Calculated properties

Calculations on LaCaAuAg [F-43m] with WC yield a calculated bandgap of 0.00 eV.
Calculations on CuAuMnGeSe4 [I-4] with PBEsol+SOC yield an average DOS within approximately ±0.4 eV of the Fermi level of 0.201 states/eV per atom, a largest local magnetic moment (spin contribution) of 4.169 μB and a largest single-atom μ_orb (magnitude) of 0.012 μB.